Within PBE0-D3(BJ)//ωB97X-D3(BJ), the gas-phase dissociative ionization e⁻ + Ti(NH2)2(NMe2) → Ti(NH2)(NMe2)⁺ + NH2 + 2 e⁻ (remark: not checked against measurements) is found to have a reaction threshold energy from thermochemistry at 0 K of 9.99 eV.

Within PBE0-D3(BJ)//ωB97X-D3(BJ), the gas-phase ion-pair formation e⁻ + Hf(NHMe)(OMe)3 → Hf(OMe)3⁺ + NHMe⁻ + e⁻ (remark: not checked against measurements) is found to have a reaction threshold energy from thermochemistry at 0 K of 9.70 eV.

the gas-phase dissociative ionization e⁻ + AsHCl2 → AsCl2 + H⁺ + 2 e⁻ was studied in CCSD(T)//ωB97X-D3(BJ) (remark: not checked against measurements), where its reaction threshold energy from thermochemistry at 0 K equals 16.38 eV.

Within r²SCAN-D4//ωB97X-D3(BJ), the gas-phase EI fragmentation pathway HfF₃(NH₂) + e⁻ → [HfF₃]⁺ + NH₂ + 2e⁻ (remark: not checked against measurements) is found to have a reaction threshold energy from thermochemistry at 0 K of 12.51 eV.

Within r²SCAN-D4//ωB97X-D3(BJ), the IrH(CO)⁻ + CO⁺ ion-pair channel of gas-phase IrH(CO)₂ under electron impact (remark: not checked against measurements; includes a large, rough spin-orbit shift) is found to have a reaction threshold energy from thermochemistry at 0 K of 14.19 eV.

Within B2GP-PLYP-D3(BJ)//ωB97X-D3(BJ), the gas-phase dissociative ionization e⁻ + Mn(MeCp)(CO)2 → Mn(CO)2 + MeCp⁺ + 2 e⁻ (remark: not checked against measurements; a ground state's spin is unsure; spin-contaminated) is found to have a reaction threshold energy from thermochemistry at 0 K of 11.68 eV.

dissociative ionization of gaseous V(O)H₃ by electron impact to give rearranged V(O)H₂⁺, neutral H and 2 outgoing electrons was studied in CCSD(T)//ωB97X-D3(BJ) (remark: not checked against measurements; some of this molecule's thresholds have a large triples correction), where its reaction threshold energy from thermochemistry at 0 K equals 9.72 eV.

Within PBE0-D3(BJ)//ωB97X-D3(BJ), the gas-phase dissociative electron attachment e⁻ + SnCl4(NCMe) → SnCl4⁻ + MeCN (NCMe: acetonitrile) (remark: not checked against measurements) is found to have a reaction threshold energy from thermochemistry at 0 K of -2.21 eV.

the gas-phase dissociative electron attachment e⁻ + InMe(OH) → InMe⁻ + OH was studied in B2GP-PLYP-D3(BJ)//ωB97X-D3(BJ) (remark: not checked against measurements), where its reaction threshold energy from thermochemistry at 0 K equals 2.31 eV.

the gas-phase dissociative electron attachment e⁻ + HfCl(OEt) → HfCl + OEt⁻ was studied in PBE0-D3(BJ)//ωB97X-D3(BJ) (remark: not checked against measurements; the spin-orbit correction may lower a closed shell slightly too much), where its reaction threshold energy from thermochemistry at 0 K equals 3.70 eV.

the gas-phase dissociative ionization e⁻ + TiEtCl → TiCl + C2H5⁺ + 2 e⁻ was studied in PBE0-D3(BJ)//ωB97X-D3(BJ) (remark: not checked against measurements), where its reaction threshold energy from thermochemistry at 0 K equals 10.62 eV.

Within ωB97M-V//ωB97X-D3(BJ), the electron-induced loss of a singly charged iodine cation from gas-phase CBr₂I₂ leaving neutral CBr₂I and 2 free electrons is found to have a reaction threshold energy from thermochemistry at 0 K of 11.91 eV.

the loss of O⁻ from InOI on gas-phase electron attachment to leave neutral InI was studied in CCSD(T)//ωB97X-D3(BJ) (remark: not checked against measurements), where its reaction threshold energy from thermochemistry at 0 K equals 1.02 eV.

the gas-phase dissociative ionization e⁻ + Mo(O)MeCl → Mo(O)Me⁺ + Cl + 2 e⁻ was studied in PBE0-D3(BJ)//ωB97X-D3(BJ) (remark: not checked against measurements), where its reaction threshold energy from thermochemistry at 0 K equals 12.19 eV.

Within ωB97M-V//ωB97X-D3(BJ), the gas-phase ion-pair formation e⁻ + TiCl3(NEt2) → TiCl2(NEt2)⁺ (rearranged) + Cl⁻ + e⁻ (remark: not checked against measurements) is found to have a reaction threshold energy from thermochemistry at 0 K of 7.84 eV.

Within r²SCAN-D4//ωB97X-D3(BJ), the gas-phase dissociative electron attachment e⁻ + AlHFCl → AlFCl⁻ + H (remark: not checked against measurements) is found to have a reaction threshold energy from thermochemistry at 0 K of 1.46 eV.

Within B2GP-PLYP-D3(BJ)//ωB97X-D3(BJ), the gas-phase dissociative electron attachment e⁻ + AlMe3(NH3) → AlMe3⁻ + NH3 (remark: not checked against measurements) is found to have a reaction threshold energy from thermochemistry at 0 K of 1.09 eV.

Within B2GP-PLYP-D3(BJ)//ωB97X-D3(BJ), gas-phase negative ion formation via e⁻ + RuHCl₃ → RuHCl₂⁻ + Cl (remark: not checked against measurements; a ground state's spin is unsure) is found to have a reaction threshold energy from thermochemistry at 0 K of 0.08 eV.

the electron-induced heterolytic cleavage RuFCl → RuF⁺ + Cl⁻ in the gas phase was studied in PBE0-D3(BJ)//ωB97X-D3(BJ) (remark: not checked against measurements), where its reaction threshold energy from thermochemistry at 0 K equals 9.00 eV.

Within B2GP-PLYP-D3(BJ)//ωB97X-D3(BJ), the gas-phase electron–ZrCl(OH)₃ collision process yielding the Zr(OH)₃⁺ fragment ion, a neutral Cl atom and 2 free electrons (remark: not checked against measurements) is found to have a reaction threshold energy from thermochemistry at 0 K of 11.51 eV.

Within PBE0-D3(BJ)//ωB97X-D3(BJ), the InCl₃⁻ + CO⁺ ion-pair channel of gas-phase InCl₃(CO) under electron impact (remark: not checked against measurements) is found to have a reaction threshold energy from thermochemistry at 0 K of 11.89 eV.

the gas-phase ion-pair formation e⁻ + HfF2(NMe2)2 → HfF2(NMe2)⁺ + NMe2⁻ + e⁻ was studied in B2GP-PLYP-D3(BJ)//ωB97X-D3(BJ) (remark: not checked against measurements), where its reaction threshold energy from thermochemistry at 0 K equals 10.44 eV.

Within CCSD(T)//ωB97X-D3(BJ), gas-phase negative ion formation via e⁻ + MoOClBr → MoOBr⁻ + Cl (remark: not checked against measurements; some of this molecule's thresholds have a large triples correction; a ground state's spin is unsure) is found to have a reaction threshold energy from thermochemistry at 0 K of 2.82 eV.

Within ωB97M-V//ωB97X-D3(BJ), the gas-phase dissociative ionization e⁻ + W(NtBu)(NMe2)2 → W(NtBu)(NMe2)⁺ + NMe2 + 2 e⁻ (remark: not checked against measurements; a ground state's spin is unsure; spin-contaminated) is found to have a reaction threshold energy from thermochemistry at 0 K of 10.23 eV.